Calculated properties

- [PdCl(H$_{2}$O)$_{3}$]+ + Cl- = [PdCl$_{2}$(H$_{2}$O)$_{2}$] + H$_{2}$O (aqueous): LC-ωPBE-D3(BJ)/SMD//B3LYP-D4 with no outer waters (remark: the same calculation in ωB97M-V/SMD missed its lab check; the method's mean absolute error on like measurements is 8.8 log units) log10 of the binding constant at 25 °C 13.9
- Al$_{2}$O$_{3}$ glass, one Ar atom, one amorphous cell, at its Al5O5 ring bottleneck, nearest atom 1.87 Å from the center in the gas-free matrix, minimum penetrant–matrix distance Ar–O 2.41 Å: r2SCAN+rVV10 (remark: a learned potential made the glass; bonds of the glass change) length of the hop over the barrier 4.9 Å, largest net move of an atom of the glass in the hop over the barrier 0.8 Å, barrier of that single hop from its shallower side (at coarser settings) 1.02 eV, barrier of that single hop from its deeper side (at coarser settings) 4.10 eV
- reaction RhI$_{3}$(g) + e⁻ → RhI$_{2}$⁺(g, rearranged) + I⁻(g) + e⁻: ωB97M-V//ωB97X-D3(BJ) (remark: not checked against measurements; unsure, as CCSD(T) disagrees; a ground state's spin is unsure) thermochemical threshold energy at 0 K 7.07 eV
- baddeleyite-type HfO$_{2}$, H-O pair (H$_{\mathrm{i}}$–O$_{\mathrm{i}}$), charge 0, spin 1/2, about C1 symmetry, nucleus: O with 1 H at 0.97 Å and 3 Hf at 2.26 to 2.38 Å, part of the defect, 2.02 Å from the atom with the most spin: DFT-HSE06 (remark: this charge is never the stable one) isotropic ¹⁷O hyperfine coupling a -77.5 MHz, axial ¹⁷O hyperfine coupling b (A∥ = a + 2b) -44.1 MHz, quadrupole coupling eQVzz/h of ¹⁷O 4.52 MHz, field-gradient asymmetry η 0.78, net spin on the atom (in its Voronoi cell) 0.244 electrons, net s spin on the atom (in its PAW sphere) 0.011 electrons
- the gas-phase ion-pair formation e⁻ + Al(SiMe3)Cl → AlCl⁻ + SiMe3⁺ + e⁻: ωB97M-V//ωB97X-D3(BJ) (remark: not checked against measurements) thermochemical threshold energy at 0 K 6.99 eV
- 2-atom Cu cluster on TiN(111), with a full layer of O in the places of the next N, and H on one O in three, lowest-energy flat-lying configuration: r2SCAN+rVV10 (remark: an idealized termination) shortest Cu-Cu distance within the cluster 2.24 Å, shortest distance to a surface O atom 1.92 Å, net Bader charge on the cluster 0.32 e, net Hirshfeld spin moment on the cluster 0.0 μB, adhesion energy against the free cluster frozen in this shape (positive if bound) 1.54 eV
- O-adsorbed Cu(100) (θ = 23.7 O/nm², initially adsorbate-free surface), reaction 1/2 O2(g) → O(surface), in-plane supercell area: 1.01 nm2: r2SCAN+rVV10 (remark: this method missed its lab check; a rebuilt layer, which a real surface needn't reach; its electronic state is in doubt; r2SCAN+rVV10's magnetism here may be an artefact) mean reaction energy (from zero up to this coverage) -1.52 eV, mean reaction energy (from 15.8 per nm² up to this coverage) -1.37 eV
- a-In–Ga–Zn–O with cation ratio In:Ga:Zn = 10:1:1, O atom (bonded to 3 In and 1 Ga at 2.01 to 2.20 Å), pristine structure from quench run 3: r2SCAN with semicore states (remark: such values missed their lab check; a learned potential made the glass) quadrupole coupling C_Q of ¹⁷O -1.92 MHz
- amorphous SiO$_{2}$ with 4.1×10¹⁴ OH/cm², WF6 adsorbed, 1.45 nm² periodic slab model: transition-state theory on HSE06-D3(BJ)//r2SCAN+rVV10 (remark: not checked against measurements; one patch of a glass that a learned potential made; the slab has a lower form) Arrhenius activation energy of molecular desorption (250 °C) 0.52 eV, log10 of the rate constant of molecular desorption in s⁻¹ (150 °C) 9.4, log10 of the rate constant of molecular desorption in s⁻¹ (250 °C) 10.6, log10 of the rate constant of molecular desorption in s⁻¹ (350 °C) 11.4, log10 of the rate constant of molecular desorption in s⁻¹ (450 °C) 12.0
- amorphous-phase W$_{2}$N, non-spin-polarized: PBEsol on rescaled r2SCAN cells (remark: not checked against measurements; a learned potential made the glass) density 16.25 g/cm³
- gas-phase ion-pair process e⁻ + Sc(OH)$_{3}$ → Sc(OH)$_{2}$⁺ + OH⁻ + e⁻: B2GP-PLYP-D3(BJ)//ωB97X-D3(BJ) (remark: not checked against measurements) thermochemical threshold energy at 0 K 9.75 eV
- cubic AsB, S substitutional on As (S$_{\mathrm{As}}$), chemical potentials referenced to the elemental phases: r2SCAN with HSE06 band edges (remark: not checked against measurements) formation energy with Fermi level in mid gap 1.04 eV, most stable charge with Fermi level in mid gap 1 e
- AlN$_{2}$Ti (I4$_{1}$/amd), vacancy-mediated migration of Au, ordered alloy, substitutional on the N site, paired with a N vacancy: optB86b-vdW on r2SCAN geometries (remark: the same calculation in r2SCAN missed its lab check; diffusion in real samples may be far faster) activation energy of diffusion with equilibrium vacancies (against N2) 6.44 eV
- tetragonal (P42/nmc) Hf0.5Zr0.5O2 with Te on 3.12% of the cation sites, stress-free, one quasi-random Zr16Hf15TeO64 cell: DFT-HSE06 (remark: not checked against measurements; the tetragonal cell is distorted, and is tetragonal only on average) shortest edge of the pseudocubic cell 5.090 Å, middle edge of the pseudocubic cell 5.105 Å, longest edge of the pseudocubic cell 5.224 Å
- amorphous TiO2 with 4.1 OH per nm², MoO2Cl2 adsorbed, 1.46 nm² cell: transition-state theory on optB88-vdW//r2SCAN+rVV10 (remark: not checked against measurements; one patch of a glass that a learned potential made) Arrhenius activation energy of molecular desorption (250 °C) 1.14 eV, log10 of the rate constant of molecular desorption in s⁻¹ (150 °C) 4.8, log10 of the rate constant of molecular desorption in s⁻¹ (250 °C) 7.5, log10 of the rate constant of molecular desorption in s⁻¹ (350 °C) 9.2, log10 of the rate constant of molecular desorption in s⁻¹ (450 °C) 10.5
- the gas-phase ion-pair formation e⁻ + W(CO)2(NO) → W(CO)(NO)⁻ + CO⁺ + e⁻: ωB97M-V//ωB97X-D3(BJ) (remark: not checked against measurements; unsure, as CCSD(T) disagrees; spin-contaminated) thermochemical threshold energy at 0 K 14.26 eV
- bimolecular gas-phase exchange SnCl$_{2}$ + BH$_{3}$ → SnHCl + BH$_{2}$Cl: ωB97X-D3(BJ) reaction entropy at 298 K and 1 bar 15.0 J/(mol K), zero-point contribution to the reaction enthalpy -1.9 kJ/mol
- gas-phase reaction MoHCl3(PMe3)2 → MoCl2(PMe3)2 + HCl: ωB97M-V//PBE0-D3(BJ) (remark: not checked against measurements; a ground state's spin is unsure) reaction enthalpy at 298 K 144.2 kJ/mol, Gibbs energy of reaction at 298 K and 1 bar 94 kJ/mol, Gibbs energy of reaction at 500 K and 1 bar 61 kJ/mol, Gibbs energy of reaction at 700 K and 1 bar 30 kJ/mol
- Si-H cleavage by OH⁻(aq) in SiF$_{3}$-H, associative pathway, 3 additional explicit waters, etchant concentration 1 mol/L: DLPNO-CCSD(T)/CBS//B3LYP-D4 plus ωB97M-V/SMD solvation (remark: this method missed its lab check) Gibbs energy barrier at 25 °C (largest rise from the reactants or any minimum reached first) 110.1 kJ/mol, log10 of the Eyring rate per bond in s⁻¹ (25 °C, 1 mol/L of etchant) -6.5
- gas-phase dissociative ionization e⁻ + SiMe(OH)3 → SiMe(OH)2⁺ + OH + 2 e⁻: PBE0-D3(BJ)//ωB97X-D3(BJ) (remark: not checked against measurements) thermochemical threshold energy at 0 K 11.96 eV
- InGaZnO$_{4}$ in the amorphous phase, O atom (bonded to 3 Ga; 3.33 Å from the defect) at an O vacancy (charge +2; the missing O was bonded to 2 In and 1 Zn; nearest metals Zn at 2.0 Å, In at 2.1 Å, In at 2.3 Å, Zn at 2.7 Å and Zn at 3.1 Å): LAK on r2SCAN geometries (remark: such values missed their lab check; a learned potential made the glass) quadrupole coupling C_Q of ¹⁷O 4.28 MHz
- aqueous conversion of [Cu(C4H4NO2)(H2O)] (linear, singlet, ligand bound by 1 amide N) to [Cu(C4H4NO2)(H2O)2] (T-shaped, singlet, ligand bound by 1 amide N), balanced by liquid water; ligand, in any protonation state: succinimidate: r2SCAN-D4/SMD//B3LYP-D4 with no outer waters (remark: not checked against measurements) standard Gibbs energy change at 25 °C -1.4 kJ/mol
- CH$_{2}$C(CH)CH$_{2}$* → CH$_{2}$CCH$_{2}$* + CH* on Al/Rh-terminated RhAl(110): rev-vdW-DF2 (remark: the saddle has no imaginary mode on a rigid slab) C-C distance in the transition state (breaking bond) 2.42 Å, net Bader charge on the adsorbate in the transition state -1.23 e, zero-point correction to the forward barrier -0.13 eV
- wurtzite GaN (P63mc), Ge on N's site, charge +2, spin 3/2, about C3v symmetry, nucleus: N with 4 Ga at 1.90 to 1.97 Å, 3.2 Å from the atom with the most spin, mean of 3 alike: DFT-HSE06 isotropic ¹⁴N hyperfine coupling a 3.67 MHz, axial ¹⁴N hyperfine coupling b (A∥ = a + 2b) 1.60 MHz, quadrupole coupling eQVzz/h of ¹⁴N 0.56 MHz, field-gradient asymmetry η 0.54, net spin on the atom (in its Voronoi cell) 0.088 electrons, net s spin on the atom (in its PAW sphere) 0.005 electrons